DFT results

Crystal, Symmetry, System, Theory, Remark, Result
Si3N4, -, "recoiling Si atom, β-Si3N4 structure, bonded to 4 N, 182-atom cell at 0 K, kicked about 3° off [10-10], 51° from pointing at a bonded neighbour, on a line that passes 1.1 Å from the Si atom 2.8 Å ahead, one trajectory after a recoil of 35.7 eV", r2SCAN molecular dynamics, -, distance between the recoiling atom and its original site 3.59 fs into the recoil 0.55 Å; distance between the recoiling atom and its original site 5.06 fs into the recoil 0.76 Å; distance between the recoiling atom and its original site 7.39 fs into the recoil 1.06 Å; distance between the recoiling atom and its original site 10.83 fs into the recoil 1.47 Å; distance between the recoiling atom and its original site 16.9 fs into the recoil 2.03 Å; distance between the recoiling atom and its original site 24.93 fs into the recoil 2.53 Å
Cl diffusion along the Σ3 (112)[1-10] symmetric tilt grain boundary in bcc Mo, -, -, DFT (r2SCAN), this method missed its lab check, "[11̄0] diffusion activation energy, migration plus any defect formation 2.45 eV; [111̄] diffusion activation energy, migration plus any defect formation 2.47 eV; minimum activation energy over directions, referenced to bulk diffusion -0.62 eV; activation energy in the easiest direction minus the bulk value, plus the segregation energy -1.25 eV"
"Ta(NMe2)5 adsorbed on dried amorphous SiO2, with strained, exposed Si and 1.4 free OH per nm²", -, "molecular adsorbate, areal density 0.69 nm⁻²", HSE06-D3//r2SCAN+rVV10, "the same calculation in r2SCAN+rVV10 missed its lab check; one small patch, and a learned potential made the glass; the surface is metastable, as it has a lower form; at best metastable, as a reacted form is lower in r2SCAN+rVV10", ΔE_ads (negative means binding) -1.72 eV
Ru(0001)-(2×2) with 0.25 ML of O in hcp sites, -, "C atom (bonded to 3 H and N; C-N 1.40 Å; one of 3 alike) of intact adsorbed Al(NMe2)3, coverage = 0.99/nm2", PBEsol ΔSCF on r2SCAN+rVV10 geometries, "its lab check passed, but had no case like this", Fermi-referenced C 1s XPS binding energy calibrated to a single measured peak 284.97 eV
"CF₄ on the 2×1 Si(100) surface, each dimer half OH- and half H-terminated, with the OH ends all on one side of the row", -, "molecular adsorbate, areal density 0.85 nm⁻²", ωB97M-V//r2SCAN+rVV10, not checked against measurements, ΔE_ads (negative means binding) -0.23 eV
"InGaZnO₄ (amorphous, quench rate = 270 K/ps)", -, "Ga atom (neighbours O at 1.84, 1.86 and 1.87 Å; H at 1.59 Å; nearest metal Zn at 2.93 Å; 1.59 Å from the defect) at an O vacancy holding one H (charge -1; as H on metal; the missing O was bonded to 2 In, 1 Ga and 1 Zn; nearest metals Ga at 1.8 Å, Zn at 1.9 Å, In at 2.3 Å, In at 3.5 Å and In at 3.6 Å)", r2SCAN ΔSCF, "not checked against measurements; a learned potential made the glass; metals trap two of the electrons, and in HSE06 such forms are almost never as stable as charge +1; includes a lasting rearrangement of the glass; without the cell's charged background, about 0.2 eV higher per unit of positive charge", Ga 2p BE shift vs. mean Ga BE of the defect-free film -0.14 eV
monoclinic HfZrO₄, Pc, "Ti substituting for Hf, polar orthorhombic phase, Hf and Zr in alternate (001) planes, charge -1, spin 1/2, about C1 symmetry, nucleus: Zr with 7 O at 2.05 to 2.25 Å, 3.42 Å from the atom with the most spin", DD-PBE0 on HSE06 geometries, not checked against measurements, CQ(⁹¹Zr) -15.8 MHz
polar orthorhombic HfO₂, Pca2₁, "Hf vacancy, total spin moment of 0 μB in the -2 charge state and 1 μB in the -3 charge state, with a metastable structure in the -3 charge state", DD-r2SCAN, one charge is never the lowest (negative U), ΔQ in the one-dimensional configuration coordinate diagram (-2/-3) 5.76 amu^½ Å; largest shift in atomic position between the relaxed -2 and -3 charge states 1.04 Å
"ZrO₂(1̄11) (monoclinic, hydroxylated, bridging OH at 4.5 nm⁻²)", -, "Cl atom (bonded to Mo, and to Zr of the surface; accepting an H bond from O) of intact adsorbed MoO2Cl2, coverage = 0.75/nm2", PBEsol ΔSCF on r2SCAN+rVV10 geometries, not checked against measurements; a bond of the surface opens, ΔBE(Cl 2p3/2) vs. Cl bonded to Mo in MoO₂Cl₂(g) -3.47 eV
O vacancy near an interface of the HfO₂/SiO₂/Si(110) stack, -, "interface 2: first SiO₂/HfO₂ interface, depth in amorphous HfO₂: 1.5 Å, nearest neighbors of site: 3 Hf", hybrid DFT (HSE06), one site in one model; a lower structure may be missing; this method missed its lab check, effective correlation energy U_eff at charge state +1 0.58 eV
gas-phase reaction Si(NEtMe)(OMe)3 → Si(OMe)3 + NEtMe, -, -, ωB97M(2)//PBE0-D3(BJ), not checked against measurements, DH_298 (bond dissociation enthalpy) 432.2 kJ mol⁻¹
4H-SiC (P63mc) with Sn on 1.56% of the C sites (7.6×10²⁰ cm⁻³), -, "periodic array of neutral dopants, site beside 4 Si (hexagonal), at the undoped r2SCAN lattice, site symmetry 3m, no spin-orbit coupling", HSE06 on r2SCAN geometries, "not checked against measurements; another form is close in energy, and other methods may prefer it", "EV(doped) − EV(undoped) with the host cores aligned -0.147 eV; unfolded spectral weight of the valence band maximum 80 %; Sn character of the VBM 1.7 %; CBM shift upon doping, with host-core alignment -0.039 eV; fraction of spectral weight preserved at the conduction band edge 93 %; atom-projected weight of Sn at the conduction band edge EC 2.3 %"